DFT results

LuAgOSe (#129) was studied in DFT-r2SCAN, where its elastic stiffness c13 equals 51.82 GPa, its elastic stiffness c33 equals 118.5 GPa, its elastic stiffness c44 equals 28.67 GPa, its Poisson's ratio (Hill) equals 0.303, its longitudinal sound velocity vl (polycrystalline) equals 4.053 km s⁻¹ and its transverse wave speed cT in a polycrystalline solid equals 2.155 km s⁻¹.
Within r²SCAN+D3(BJ), Lu2CCl2 (#164) (constrained to the Sc2CCl2 lattice) is found to have an elastic stiffness c13 of 35.38 GPa, an elastic stiffness c33 of 101.9 GPa, an elastic stiffness c44 of 23.47 GPa and a Poisson's ratio (Hill) of 0.273.
Mo2WAl (#123) was studied in DFT-PBEsol, where its elastic stiffness c13 equals 199.8 GPa, its elastic stiffness c33 equals 318.1 GPa, its elastic stiffness c44 equals 90.50 GPa, its Poisson's ratio (Hill) equals 0.346, its longitudinal sound velocity vl (polycrystalline) equals 5.579 km s⁻¹ and its transverse wave speed cT in a polycrystalline solid equals 2.706 km s⁻¹.
PdCu2Ag (#123) was studied in DFT-r2SCAN, where its elastic stiffness c13 equals 141.9 GPa, its elastic stiffness c33 equals 159.1 GPa, its elastic stiffness c44 equals 82.52 GPa, its Poisson's ratio (Hill) equals 0.364, its longitudinal sound velocity vl (polycrystalline) equals 4.527 km s⁻¹ and its transverse wave speed cT in a polycrystalline solid equals 2.091 km s⁻¹.
Within DFT-r2SCAN, MnIr2In4 (R-3m) (remark: not the ground state) is found to have an elastic stiffness c13 of 76.80 GPa, an elastic stiffness c33 of 220.8 GPa, an elastic stiffness c44 of 40.17 GPa, a maximum spin magnetic moment on a single atom of 4.018 μ_B, a Poisson's ratio (Hill) of 0.373 and a longitudinal sound velocity vl (polycrystalline) of 3.976 km s⁻¹.
Within DFT-r2SCAN, HfNF (R-3m) is found to have an elastic stiffness c13 of 141.6 GPa, an elastic stiffness c33 of 254.8 GPa, an elastic stiffness c44 of 102.8 GPa, a Poisson's ratio (Hill) of 0.344, a longitudinal sound velocity vl (polycrystalline) of 5.362 km s⁻¹ and a transverse wave speed cT in a polycrystalline solid of 2.613 km s⁻¹.
Within DFT-PBEsol, BaIn2 (#191) is found to have an elastic stiffness c13 of 25.71 GPa, an elastic stiffness c33 of 22.88 GPa, an elastic stiffness c44 of 28.41 GPa, a Poisson's ratio (Hill) of 0.233, a longitudinal sound velocity vl (polycrystalline) of 2.935 km s⁻¹ and a transverse wave speed cT in a polycrystalline solid of 1.732 km s⁻¹.
B3NP2 (P3m1) was studied in DFT-r2SCAN, where its elastic stiffness c13 equals 59.03 GPa, its elastic stiffness c33 equals 545.7 GPa, its elastic stiffness c44 equals 165.2 GPa, its Poisson's ratio (Hill) equals 0.193, its Vickers hardness (empirical model) equals 23.26 GPa and its longitudinal sound velocity vl (polycrystalline) equals 11.50 km s⁻¹.
MgRuCo2C (#123) was studied in DFT-r2SCAN, where its elastic stiffness c13 equals 46.59 GPa, its elastic stiffness c33 equals 414.6 GPa, its elastic stiffness c44 equals 59.16 GPa, its maximum spin magnetic moment on a single atom equals 1.210 μ_B, its orbital magnetic moment μL of the most magnetic species equals 0.040 μ_B and its Poisson's ratio (Hill) equals 0.305.
CrPt12Zn3 (#123) was studied in DFT-PBEsol, where its elastic stiffness c13 equals 207.7 GPa, its elastic stiffness c33 equals 335.7 GPa, its elastic stiffness c44 equals 119.7 GPa, its maximum spin magnetic moment on a single atom equals 2.191 μ_B, its Poisson's ratio (Hill) equals 0.332 and its longitudinal sound velocity vl (polycrystalline) equals 4.508 km s⁻¹.
Cr2Fe2PtNi3 (I4mm) was studied in DFT-r2SCAN (remark: doubtful: it relaxed to a cell whose proportions differ from the given one's by over 8%), where its elastic stiffness c13 equals 154.1 GPa, its elastic stiffness c33 equals 292.8 GPa, its elastic stiffness c44 equals 119.5 GPa, its maximum spin magnetic moment on a single atom equals 3.110 μ_B, its Poisson's ratio (Hill) equals 0.288 and its longitudinal sound velocity vl (polycrystalline) equals 5.469 km s⁻¹.
Within DFT-r2SCAN, YSc4InN6 (#156) is found to have an elastic stiffness c13 of 94.06 GPa, an elastic stiffness c33 of 403.9 GPa, an elastic stiffness c44 of 120.9 GPa, a Poisson's ratio (Hill) of 0.223, a longitudinal sound velocity vl (polycrystalline) of 8.437 km s⁻¹ and a transverse wave speed cT in a polycrystalline solid of 5.040 km s⁻¹.